- gaseous MgCl(OSiMe3), name: chloro(trimethylsiloxo)magnesium: ωB97X-D3(BJ) R_Mg–Cl 2.175 Å, R_Mg–O 1.775 Å, ∠Cl–Mg–O 180 °
- gaseous MgCl(NCO)⁺, doublet, cation of: chloro(isocyanato)magnesium: ωB97X-D3(BJ) R_Mg–Cl 2.120 Å, R_Mg–N 2.052 Å, ∠Cl–Mg–N 180 °